First-principles data

Within optB88-vdW//rev-vdW-DF2, CH3CH2I* on Mo(110) with C5H5 preadsorbed at 2.3 nm⁻² (in-plane cell area 1.75 nm²) (remark: the same calculation in rev-vdW-DF2 missed its lab check on clean surfaces) is found to have an adsorption energy (negative if bound) of -1.36 eV.